| compound | case | method | remark | result |
|---|---|---|---|---|
| unsupported 6-cation-layer ZrO2 (010) slab cleaved from the antipolar Pbca phase | +1.5% biaxially strained bare slab, indexed to a 10.1 × 5.3 × 5.1 Å cell | r2SCAN+rVV10 | not checked against measurements | effective coordination number in cation layer 1 (counted from the surface, mean of both faces) 5.1; effective coordination number in cation layer 2 (counted from the surface, mean of both faces) 6.7; effective coordination number in cation layer 3 (counted from the surface, mean of both faces) 6.8 |
| slab model of the orthorhombic Pca21 Hf0.5Zr0.5O2 (110) surface (free-standing, 8 cation layers) | polar c axis, layer-by-layer Hf/Zr ordering, 1 adsorbed H2O per face per 37 Å² surface unit cell | r2SCAN+rVV10 | not checked against measurements | effective coordination number in cation layer 1 (counted from the surface, mean of both faces) 5.9; effective coordination number in cation layer 2 (counted from the surface, mean of both faces) 6.5; effective coordination number in cation layer 3 (counted from the surface, mean of both faces) 6.8; effective coordination number in cation layer 4 (counted from the surface, mean of both faces) 6.8 |
| slab model of the orthorhombic Pca21 HfO2 (011) surface (free-standing, 8 cation layers) | polar axis [001], no adsorbates, faces labeled by the initial (as-cut) polarization direction | r2SCAN+rVV10 | not checked against measurements; the film left that phase as it relaxed, and what it became depends on the search | effective coordination number in cation layer 1 (counted from the polarization's positive face) 5.6; effective coordination number in cation layer 2 (counted from the polarization's positive face) 6.5; effective coordination number in cation layer 3 (counted from the polarization's positive face) 6.3; effective coordination number in cation layer 4 (counted from the polarization's positive face) 6.4; effective coordination number in cation layer 5 (counted from the polarization's positive face) 6.4; effective coordination number in cation layer 6 (counted from the polarization's positive face) 6.3 |